compound & space group & system & functional & remark & E$_{a}$ for diffusion at constant c$_{v}$ [eV] \\
\hline
ZrSi2 & Cmcm & K migration by the vacancy mechanism, on Si's site, paired with a vacancy of Si, axes c < a < b & PBEsol on r²SCAN geometries & the same calculation in r2SCAN missed its lab check & 0.77 \\
vanadium(III) nitride (VN) & No. 187 & vacancy-mediated Cd diffusion, replacing nitrogen, with a nitrogen-site vacancy as its partner & r2SCAN meta-GGA & this method missed its lab check; a structure wasn't relaxed in its final electronic state; an upper bound & 2.61 \\
titanium diboride (TiB$_{2}$) & No. 191 & vacancy-mediated Ta diffusion, replacing titanium, with a titanium-site vacancy as its partner & RPBE on r²SCAN geometries & the same calculation in r2SCAN missed its lab check; may not be converged with the cell's size & 7.07 \\
niobium(IV) carbide (NbC) & No. 225 & vacancy-mediated Ni diffusion, replacing niobium, with a niobium-site vacancy as its partner & RPBE on r²SCAN geometries & the same calculation in r2SCAN missed its lab check; the ideal crystal is unstable in this method; a lower path may be missing & 3.54 \\
tantalum disilicide (TaSi$_{2}$) & No. 180 & vacancy-mediated Hf diffusion, replacing tantalum, with a tantalum-site vacancy as its partner & optB86b-vdW on r²SCAN geometries & the same calculation in r2SCAN missed its lab check; an upper bound & 5.41 \\
pentatitanium trisilicide (Ti$_{5}$Si$_{3}$) & No. 193 & vacancy-mediated La diffusion, replacing titanium, with a titanium-site vacancy as its partner & r2SCAN meta-GGA & this method missed its lab check; an upper bound & 2.51 \\
TaB2 & P6/mmm & Zn migration by the vacancy mechanism, on Ta's site, paired with a vacancy of Ta & RPBE on r²SCAN geometries & the same calculation in r2SCAN missed its lab check; an upper bound & 5.10 \\
Ti$_{2}$CN & No. 141 & vacancy-mediated K diffusion, ordered-alloy cell, substitutional defect at Ti as a complex with a Ti monovacancy & r2SCAN meta-GGA & this method missed its lab check & 4.14 \\
Nb$_{4}$N$_{3}$ & No. 139 & vacancy-mediated Si diffusion, replacing niobium, with a niobium-site vacancy as its partner & r2SCAN meta-GGA & this method missed its lab check & 3.02 \\
TaN & P-6m2 & Ga migration by the vacancy mechanism, on N's site, paired with a vacancy of N & PBEsol on r²SCAN geometries & the same calculation in r2SCAN missed its lab check; may not be converged with the cell's size & 3.02 \\
gold dialuminide (AuAl$_{2}$) & No. 225 & vacancy-mediated Ca diffusion, replacing aluminum, with an aluminum-site vacancy as its partner & RPBE on r²SCAN geometries & the same calculation in r2SCAN missed its lab check; may not be converged with the cell's size & 0.43 \\
molybdenum monocarbide (MoC) & No. 187 & vacancy-mediated Sn diffusion, replacing carbon, with a carbon-site vacancy as its partner & RPBE on r²SCAN geometries & the same calculation in r2SCAN missed its lab check; an upper bound & 2.32 \\
ruthenium monosilicide (RuSi) & No. 221 & vacancy-mediated Mn diffusion, replacing silicon, with a silicon-site vacancy as its partner & r2SCAN meta-GGA & this method missed its lab check; may not be converged with the cell's size & 3.32 \\
Ru$_{2}$Al$_{3}$ & No. 139 & vacancy-mediated Re diffusion, replacing ruthenium, with a ruthenium-site vacancy as its partner & PBEsol on r²SCAN geometries & the same calculation in r2SCAN missed its lab check & 2.76 \\
MoN & Pnma & Nb migration by the vacancy mechanism, on Mo's site, paired with a vacancy of Mo, axes b < c < a & RPBE on r²SCAN geometries & the same calculation in r2SCAN missed its lab check; the perfect host can distort, which makes this less sure & 2.70 \\
molybdenum hemicarbide (Mo$_{2}$C) & No. 60 & vacancy-mediated Sn diffusion, on the Mo site, paired with a V_Mo, axes a < c < b & optB86b-vdW on r²SCAN geometries & the same calculation in r2SCAN missed its lab check & 2.39 \\
scandium trialuminide (Al$_{3}$Sc) & No. 221 & vacancy-mediated Bi diffusion, replacing aluminum, with an aluminum-site vacancy as its partner & optB86b-vdW on r²SCAN geometries & the same calculation in r2SCAN missed its lab check & 0.53 \\
dinickel silicide (Ni$_{2}$Si) & No. 62 & vacancy-mediated K diffusion, at a Ni lattice site with a paired Ni vacancy, cell axes ordered b < a < c & PBEsol on r²SCAN geometries & the same calculation in r2SCAN missed its lab check; an upper bound & 1.07 \\
Ni3Si & Pm-3m & Be migration by the vacancy mechanism, on Ni's site, paired with a vacancy of Ni & RPBE on r²SCAN geometries & the same calculation in r2SCAN missed its lab check; an upper bound & 0.86 \\
niobium(III) nitride (NbN) & No. 187 & vacancy-mediated Ir diffusion, replacing nitrogen, with a nitrogen-site vacancy as its partner & r2SCAN meta-GGA & this method missed its lab check & 2.43 \\
tungsten monocarbide (WC) & No. 187 & vacancy-mediated vanadium diffusion, replacing tungsten, with a tungsten-site vacancy as its partner & r2SCAN meta-GGA & this method missed its lab check & 3.51 \\
ScAl & No. 221 & vacancy-mediated Ca diffusion, starting from Ca_Al + V_Al, lowest-energy pair with Ca moved to the Sc site & optB86b-vdW on r²SCAN geometries & the same calculation in r2SCAN missed its lab check; the whole cell distorts, so it may depend on the cell's size; an upper bound & 2.49 \\
vanadium aluminium carbide (V$_{2}$AlC) & No. 194 & vacancy-mediated Be diffusion, replacing aluminum, with an aluminum-site vacancy as its partner & PBEsol on r²SCAN geometries & the same calculation in r2SCAN missed its lab check & 0.91 \\
ruthenium monoaluminide (RuAl) & No. 221 & vacancy-mediated Re diffusion, replacing aluminum, with an aluminum-site vacancy as its partner & RPBE on r²SCAN geometries & the same calculation in r2SCAN missed its lab check; the vacancy wasn't relaxed in its final electronic state & 4.19 \\